Simulation summary

Task: estimate the DFT-HSE06 result for Ba2Sr2O3 [Cmm2].
Answer: mean interatomic distance between strontium and its 3 nearest neighbouring atoms 2.432 Å

Task: estimate the DFT-r2SCAN result for Sr<sub>4</sub>Ca<sub>2</sub>P<sub>3</sub>At<sub>3</sub> [C2/m, monoclinic].
Answer: mean interatomic distance between strontium and its 3 nearest neighbouring atoms 3.029 Å and mean interatomic distance between calcium and its 3 nearest neighbouring atoms 2.880 Å